DFT results

| crystal | system | functional | remark | shortest N–N adsorbate–surface bond [angstrom] | min. d(H···N), H-bond with surface N-H as the donor [angstrom] |
|---|---|---|---|---|---|
| atomic N adsorbed on GaN(10-10), with one NH2 on each top Ga and one H on each top N | θ = 1.01 nm⁻² | r2SCAN+rVV10 | at best metastable, as a reacted form is lower in r2SCAN+rVV10 | 1.40 | 1.57 |